1. hexagonal NiAuCu2In2 (space group P-6m2): MS2 (remark: doubtful: it includes the strain energy of another functional's geometry) E_f 0.04 eV per atom